Computed values

We ran r²SCAN+rVV10 on a full inhibitor layer of octylphosphonic acid (bound by OctPO3H2 + OH* → PC8H18O3* + H2O) on methylated amorphous SiO2 (a model of SiOCH), with 2.8 Si-CH3 and 1.4 OH per nm² (1.45 nm² cell, 0.7 molecules per nm²) (remark: another form might fill its gaps; one patch of a glass that a learned potential made; the slab may have a lower form) and found that its highest occupied level of the slab (relative to vacuum) is -7.05 eV and its lowest unoccupied level of the slab (relative to vacuum) is -1.21 eV.
When an inhibitor layer of octylphosphonic acid (bound by OctPO3H2 + NH2* → PC8H18O3* + NH3) on amorphous Si3N4 with 4.3×10¹⁴ cm⁻² NH2 and 4.3×10¹⁴ cm⁻² NH (1.16 nm² periodic slab, molecular surface concentration 0.9 nm⁻²) is calculated with r²SCAN+rVV10 (remark: one patch of a glass that a learned potential made; the slab has a lower form), the highest occupied level of the slab (relative to vacuum) is -4.93 eV and the lowest unoccupied level of the slab (relative to vacuum) is -0.92 eV.
We ran r²SCAN+rVV10 on the etch step (*Si)2(*SiCl)Si• + ClF3(g) → (*Si)2(*SiCl)SiF + ClF2(g) (the dangling bond taking F from ClF3) on Si(100)-(2×1), with one Cl on each dimer atom (1.18 nm² cell) (remark: its k-points omit Γ, so the gap may be too wide) and found that its highest occupied level of the slab (before the step, relative to vacuum) is -6.07 eV and its lowest unoccupied level of the slab (before the step, relative to vacuum) is -4.94 eV.